Formula  Space group  Functional  Crystal density [g/cm3]  Formation energy ΔE_cp relative to the most competing phases [meV per atom]  Cohesive energy of the solid [eV/atom]  DOS at the Fermi level [per eV per atom]
Cs₃Ag  Cmcm  DFT-r2SCAN  2.47  32  1.20  0.60